Computed values

AgGaSeTe [P3m1], (112̄0)-oriented surface, t_film = 5.8 Å | LDA (remark: doubtful: it includes the strain energy of another functional's geometry) | E_surf 0.12 J/m2
orthorhombic PdSi, (001)-oriented surface, t_film = 12.1 Å | PBE (remark: doubtful: it includes the strain energy of another functional's geometry) | E_surf 1.55 J/m2